Ca7H12Cl2 in P-6 | DFT-r2SCAN | V/N: 13 Å^3/atom
Ni13Pd4Zn2In5N4 in P4/mmm, neutral N vacancy | DFT-r2SCAN | net magnetic moment of the vacancy supercell relative to the pristine supercell: 0.00 μB
NaLaMgTeO$_6$ in Pc, monoclinic | DFT-r2SCAN | bulk modulus: 133 GPa
cadmium beryllium telluride (Cd$_3$BeTe$_4$) in R3m, rhombohedral | r2SCAN+rVV10 | density: 5.64 g cm⁻³ | cohesive energy: 2.67 eV atom⁻¹
gamma-CuMoO$_4$ in P$\bar{1}$, triclinic | r2SCAN+U | theoretical band-gap energy: 2.1 eV
zirconium germanide (Zr$_5$Ge$_3$) in P6$_3$/mcm, hexagonal | r2SCAN, from the Fermi surface | directionally averaged Drude plasma energy: 2.78 eV
nickel aluminum oxide (Ni$_7$Al$_2$O$_{10}$) in P$\bar{1}$, triclinic | r2SCAN+U | total magnetic moment per atom: 0.3 Bohr magnetons per atom
scandium thorium nitride (Sc$_7$ThN$_8$) in P4/mmm, tetragonal | DFT-r2SCAN | V/N: 12 Å^3/atom
strontium tungsten oxide (Sr$_3$W$_2$O$_9$) in C2/c, monoclinic, neutral O vacancy (VO), oxygen-rich environment | DFT-HSE06 | energy of formation: 5.2 eV
Cu4Mg8Al3SiSe16 in P1 | r2SCANh | V/N: 24 Å^3/atom
CdSc4Hf(AsO4)6 in Cm | DFT-r2SCAN | density: 5.11 g cm⁻³ | formation energy ΔE$_{cp}$ relative to the most competing phases: 15 meV per atom | cohesive energy: 5.33 eV atom⁻¹
KSc$_2$Hf$_3$B$_8$O$_2$ in P$\bar{3}$m1, trigonal | DFT-r2SCAN | area fraction of the dominant facet family in the Wulff shape: 79 % | elongation of the equilibrium morphology: 1 | sphericity of the equilibrium crystal shape: 0.52
TlBa$_6$TiRu$_4$O$_{18}$ in P$\bar{3}$m1, trigonal | r2SCAN+rVV10 | V/N: 15 Å^3/atom
CsLiLa$_2$Th$_5$Sb$_8$ in P3m1, trigonal | r2SCAN+rVV10 | density: 7.33 g cm⁻³ | formation energy ΔE$_{cp}$ relative to the most competing phases: 22 meV per atom | cohesive energy: 4.94 eV atom⁻¹ | total DOS at the Fermi energy: 0.40 per eV per atom
Ti$_{12}$Ga$_5$C$_6$Te in P$\bar{6}$m2, hexagonal | DFT-PBEsol | density: 5.72 g cm⁻³ | formation energy ΔE$_{cp}$ relative to the most competing phases: 35 meV per atom | total DOS at the Fermi energy: 0.32 per eV per atom
intermetallic Ca$_3$PdAu$_2$Sn$_3$ in P$\bar{6}$2m, hexagonal | r2SCAN+rVV10 | elongation of the equilibrium morphology: 1 | ECS flatness: 1.03 | mean specific surface energy of the Wulff polyhedron: 0.96 J m⁻² | formation energy at a particle size of 5 nm: -0.631 eV atom⁻¹ | sphericity of the equilibrium crystal shape: 0.95 | {0001} Wulff area fraction: 1 %
yttrium copper oxide (Y$_3$CuO$_6$) in P$\bar{1}$, triclinic | r2SCAN+U+rVV10 | E$_f$: -3.1 eV atom⁻¹
ordered Hf$_{0.5}$Zr$_{0.5}$Ni in Pmma, orthorhombic | DFT-r2SCAN | bulk modulus: 155 GPa
Nd$_4$Si$_4$O$_5$N$_6$ in P2$_1$3, cubic | DFT-HSE06 (remark: 4f levels left out) | theoretical smallest valence-to-conduction band separation at the same k-point: 4.86 eV
ordered CdSe$_{0.75}$S$_{0.25}$ in Pmn2$_1$, orthorhombic | DD-r2SCANH with spin-orbit coupling | theoretical band-gap energy: 2.0 eV
K$_6$Li$_3$Al$_3$Sb$_2$As$_4$ in Ibam, orthorhombic | r2SCAN+rVV10 | rigidity modulus: 17 GPa | elastic modulus: 43 GPa
Ba$_8$NiTa$_{16}$O$_{24}$(PO$_3$)(PO$_4$)$_{15}$ in R3, rhombohedral | DFT-r2SCAN | E$_f$: -2.9 eV atom⁻¹
AlOBr in Pca21 | HSE06+D3 | theoretical band-gap energy: 4.5 eV
barium lanthanum antimonide (Ba$_5$La$_3$Sb$_6$) in P1, triclinic | r2SCAN+rVV10 | V/N: 37 Å^3/atom
intermetallic Pd$_4$Sn(0001) surface in R$\bar{3}$m, rhombohedral | DFT-r2SCAN | γ$_{surf}$: 1.2 J m⁻²
ruthenium niobium oxide (Ru$_7$Nb$_3$O$_{20}$) in P2/c, monoclinic | DFT-r2SCAN | bulk modulus: 234 GPa
SiC in P3m1, trigonal | DFT-r2SCAN | rigidity modulus: 191 GPa | elastic modulus: 445 GPa [lab value: SiC (phase not stated): Young's modulus = 420 GPa (297 K, CVD); SiC (α, P63mc): shear modulus = 191 GPa (ceramic, extrapolated to zero porosity)]
lithium iron aluminum oxide (Li$_2$FeAlO$_4$) in Pc, monoclinic | r2SCAN+U | V/N: 11 Å^3/atom
YBiOS2 in P4/nmm | DFT-r2SCAN | V/N: 22 Å^3/atom
MgZn$_2$SnPN$_5$(10$\bar{2}$) surface in P2$_1$, monoclinic | r2SCAN+rVV10 | γ$_{surf}$: 1.7 J m⁻²
Zn$_4$Be$_{12}$PoSe$_{15}$ in R3m, rhombohedral, ISPIN = 1 | r2SCANh | density: 4.83 g cm⁻³
lanthanum zinc oxide (La$_2$Zn$_2$O$_5$) in Pnma, orthorhombic | r2SCAN+U | V/N: 14 Å^3/atom